Computed values

Q: What does r2SCAN give for Ba3Pu2MoO9 [P2/m]?
A: The volume is 15.8 Å³/atom.